Compound & Theory & Spectral weight on magnetic ions normalised to the total at the poorer edge of the DMFT energy gap, assigned 0 if there is no gap or a broad band sets it [%] \\
\hline
Ruddlesden-Popper FeSr$_{2}$O$_{4}$ & r²SCAN+DMFT at 600 K & 78 \\